* Nb5Pd2 (100) surface (I4/mmm, no. 139), 4.9-Å-thick slab: DFT (r2SCAN) electronic density of states near the Fermi level (within about 0.2 eV) 0.829 states/eV per atom
* AgCu9 (P4/mmm, no. 123): vdW-DF2 electronic density of states near the Fermi level (within about 0.2 eV) 0.289 states/eV per atom
* AlHf4N2Zn (P-6m2, no. 187): DFT (r2SCAN) electronic density of states near the Fermi level (within about 0.2 eV) 0.286 states/eV per atom
* FeGa3Ge2La3 (10-10) surface (P-62m, no. 189), 12.3-Å-thick slab: DFT (PBEsol) (remark: doubtful) electronic density of states near the Fermi level (within about 0.2 eV) 0.349 states/eV per atom
* HfMn6Sn6 (10-11) surface (P6/mmm, no. 191), 8.2-Å-thick slab: DFT (r2SCAN) electronic density of states near the Fermi level (within about 0.2 eV) 0.535 states/eV per atom, spin polarization near the Fermi level -29.32 %, highest spin moment of any atom 4.098 Bohr magnetons
* AuNbRh (110) surface (I4mm, no. 107), 11.9-Å-thick slab: DFT (r2SCAN) electronic density of states near the Fermi level (within about 0.2 eV) 0.594 states/eV per atom
* RhNiCu2 (C2/m), (010) surface, 6.4 Å film: DFT (r2SCAN) electronic density of states near the Fermi level (within about 0.2 eV) 0.848 states/eV per atom, spin polarization near the Fermi level -57.36 %, highest spin moment of any atom 1.009 Bohr magnetons
* C6Hf2Ta3V (100) surface (C2/m, no. 12), 14.1-Å-thick slab: hybrid DFT (HSE06) electronic density of states near the Fermi level (within about 0.2 eV) 0.248 states/eV per atom
* Pt3Sn4 (C2/m): hybrid DFT (HSE06) electronic density of states near the Fermi level (within about 0.2 eV) 0.252 states/eV per atom
* SZn2Zr4 (010) surface (C2/m, no. 12), 9.4-Å-thick slab: HSEsol electronic density of states near the Fermi level (within about 0.2 eV) 0.684 states/eV per atom
* CoNi3Pd4 (11-20) surface (P3m1, no. 156), 5.3-Å-thick slab: DFT (PBEsol) electronic density of states near the Fermi level (within about 0.2 eV) 1.651 states/eV per atom, spin polarization near the Fermi level -53.74 %, highest spin moment of any atom 2.027 Bohr magnetons
* Ca2Pd2Cu, (100) film, about 7 Å thick (on the ordered crystal's own axes), with Sr for the outermost Ca: hybrid DFT (HSE06) electronic density of states near the Fermi level (within about 0.2 eV) 0.314 states/eV per atom
* Y2IrGa3 (P63/mmc), (10-10) surface, 14.1 Å film: hybrid DFT (HSE06) electronic density of states near the Fermi level (within about 0.2 eV) 0.360 states/eV per atom
* Ru3Sc4Si, (110)-oriented film, slab thickness of about 9 Å, surface indexed in the ordered cell: DFT-LDA electronic density of states near the Fermi level (within about 0.2 eV) 0.817 states/eV per atom
* Au3Sr (11-20) surface (R-3m, no. 166), 11.7-Å-thick slab: hybrid DFT (HSE06) electronic density of states near the Fermi level (within about 0.2 eV) 0.291 states/eV per atom
* CN2NbTi2 (100) surface (I4mm, no. 107), 7.6-Å-thick slab: BLYP electronic density of states near the Fermi level (within about 0.2 eV) 0.428 states/eV per atom
* Pt4RuW5 (110) surface (P4/mmm, no. 123), 7.7-Å-thick slab: DFT (r2SCAN) electronic density of states near the Fermi level (within about 0.2 eV) 0.732 states/eV per atom
* AsIn2P (P-6m2, no. 187): DFT (PBEsol) electronic density of states near the Fermi level (within about 0.2 eV) 0.355 states/eV per atom, average electron speed at the Fermi level 7.587 10⁵ m/s
* AlCu2 (001) surface (I41/amd, no. 141), 16.7-Å-thick slab: HISS electronic density of states near the Fermi level (within about 0.2 eV) 0.207 states/eV per atom
* AuGeHf4N2 (11-20) surface (P-6m2, no. 187), 8.0-Å-thick slab: DFT (r2SCAN) electronic density of states near the Fermi level (within about 0.2 eV) 0.486 states/eV per atom
* MoRu6Al5 (Immm), (001) surface, 19.0 Å film: vdW-DF3-opt2 electronic density of states near the Fermi level (within about 0.2 eV) 0.571 states/eV per atom
* Ca4InPd (001) surface (C2/c, no. 15), 5.6-Å-thick slab: r2SCAN+SOC electronic density of states near the Fermi level (within about 0.2 eV) 0.661 states/eV per atom
* As2C2HfTi3 (11-20) surface (P3m1, no. 156), 4.8-Å-thick slab: DFT (PBEsol) electronic density of states near the Fermi level (within about 0.2 eV) 0.510 states/eV per atom
* Sc5Bi (Cmmm), (100) surface, 4.5 Å film: DFT-LDA electronic density of states near the Fermi level (within about 0.2 eV) 2.095 states/eV per atom